formula; space group; case; theory; remark; segregation energy at the site closest to the fault plane (negative = bound) [eV]
GaAs; F-43m, cubic; substitutional Sb solute on the As site at a coherent (111) twin boundary, rotation-type twin, total supercell charge 0; r²SCAN (VASP); not checked against measurements; -0.019